Computed values

Compound & Symmetry & Case & Functional & Remark & Result \\
\hline
Au2InGa3 & P-4m2 & Mössbauer signal from 197Au nuclei & r2SCAN & - & quadrupole splitting (Au) 0.06 mm/s; field gradient Vzz (Au) 0.56 ×10²¹ V/m²; field gradient's asymmetry (Au) 0.46 \\
Sr3CaHf4O12 & Pm & F on O's site, site 1b at 0.07 0.5 0.51 & r2SCAN with HSE06 band edges & further charges may be stable & transition level above valence band (+1/-1) 5.83 eV; transition level below conduction band (+1/-1) 0.08 eV \\